First-principles data

At the GGA-PBEsol level, the (101) Ti₅NiGa₄ surface [P4/mmm] (11.0 Å film) shows a magnetization M of 0.04 Bohr magnetons per atom.